Computed values

Within PBE, GaBAl2N4 in Pm is found to have an average high-frequency dielectric constant of 5.006 and a mean long-wavelength refractive index of 2.237. Lu2Si4TaNbO16 in P-4m2 was studied in PBEsol, where its average high-frequency dielectric constant equals 4.310, its mean long-wavelength refractive index equals 2.076 and its linear birefringence (e-ray index minus o-ray index) equals 0.086. Within PBEsol, Al2Ga2P3As in Amm2 is found to have an average high-frequency dielectric constant of 9.906 and a mean long-wavelength refractive index of 3.147. AlIn3S6 in R3 was studied in PBEsol (remark: doubtful), where its average high-frequency dielectric constant equals 8.947 and its mean long-wavelength refractive index equals 2.991. Within PBEsol, Li6GeMoO8 in P2 is found to have an average high-frequency dielectric constant of 4.077 and a mean long-wavelength refractive index of 2.019. Within PBEsol, ordered K0.75Rb0.25H in Pm-3m is found to have an average high-frequency dielectric constant of 2.878, a mean long-wavelength refractive index of 1.696 and a linear birefringence (e-ray index minus o-ray index) of 0.000. Within PBE, ordered Mg0.5Zn0.5Te in P-4m2 is found to have an average high-frequency dielectric constant of 7.072. MgPb2Br6 in P-31m was studied in r2SCAN, where its average high-frequency dielectric constant equals 4.396 and its mean long-wavelength refractive index equals 2.097. Within PBE, Ti2GeO6 in C2 is found to have an average high-frequency dielectric constant of 3.340 and a mean long-wavelength refractive index of 1.828. Within LDA, ordered Mg0.5Zn0.5Se in P3m1 is found to have an average high-frequency dielectric constant of 6.071. YTaO4 in I-4m2 was studied in PBE, where its average high-frequency dielectric constant equals 4.459, its mean long-wavelength refractive index equals 2.112 and its linear birefringence (e-ray index minus o-ray index) equals -0.117. ScInAlGaN4 in Pm was studied in PBE, where its average high-frequency dielectric constant equals 6.251.